Relaxed structures from a DFT study of the reaction MoO2F2* → MoOF2* + O* on Mo(110) precovered with 10.7 F per nm²

They can include metastable forms and reference structures, such as a clean host or a free molecule. Learned potentials proposed many of the starting structures, and made any amorphous part.

A slab (F12Mo64), relaxed in rev-vdW-DF2 with the first 32 atoms held:
76
Lattice="10.9074 0 0 -3.6358 10.2836 0 0 0 22.5" pbc="T T F"
Mo 0 0 6
Mo 2.727 0 6
Mo 5.454 0 6
Mo 8.181 0 6
Mo -0.909 2.571 6
Mo 1.818 2.571 6
Mo 4.545 2.571 6
Mo 7.272 2.571 6
Mo -1.818 5.142 6
Mo 0.909 5.142 6
Mo 3.636 5.142 6
Mo 6.363 5.142 6
Mo -2.727 7.713 6
Mo 0 7.713 6
Mo 2.727 7.713 6
Mo 5.454 7.713 6
Mo 0.909 1.285 8.226
Mo 3.636 1.285 8.226
Mo 6.363 1.285 8.226
Mo 9.089 1.285 8.226
Mo 0 3.856 8.226
Mo 2.727 3.856 8.226
Mo 5.454 3.856 8.226
Mo 8.181 3.856 8.226
Mo -0.909 6.427 8.226
Mo 1.818 6.427 8.226
Mo 4.545 6.427 8.226
Mo 7.272 6.427 8.226
Mo -1.818 8.998 8.226
Mo 0.909 8.998 8.226
Mo 3.636 8.998 8.226
Mo 6.363 8.998 8.226
Mo 8.164 -0.001 10.44
Mo 1.817 2.551 10.415
Mo 7.256 2.565 10.434
Mo 0.902 5.117 10.445
Mo 6.351 5.154 10.426
Mo 0.001 7.699 10.438
Mo 5.435 7.729 10.413
Mo -3.634 10.275 10.422
Mo -0.908 10.266 10.421
Mo 9.984 2.569 10.463
Mo -1.79 5.123 10.505
Mo 3.66 5.126 10.54
Mo -2.687 7.697 10.457
Mo 2.746 7.699 10.54
Mo 4.558 2.567 10.561
Mo 1.826 10.272 10.561
Mo 0.982 1.205 12.531
Mo 7.204 6.5 12.506
Mo 6.393 9.067 12.519
Mo 9.146 1.316 12.57
Mo 8.116 3.896 12.6
Mo 1.764 6.447 12.613
Mo -1.847 8.954 12.605
Mo 0.862 9.018 12.603
Mo 3.499 1.236 12.71
Mo 6.529 1.313 12.749
Mo 0.158 3.772 12.712
Mo 2.6 3.828 12.69
Mo -0.778 6.424 12.745
Mo 5.649 3.859 12.766
Mo 4.782 6.486 12.798
Mo 3.818 9.062 12.807
F 8.338 5.568 14.009
F 9.306 2.925 14.062
F 2.747 5.384 14.107
F 1.95 7.989 14.065
F 4.298 0.092 14.225
F 3.498 2.741 14.201
F 6.069 2.528 14.348
F -0.044 5.128 14.295
F 5.275 5.13 14.347
F -1.145 7.874 14.268
F 6.99 0.041 14.366
F 4.475 7.795 14.373
